HSE gives K2BrI [P4/mmm] a calculated VBM–CBM gap of 5.16 eV.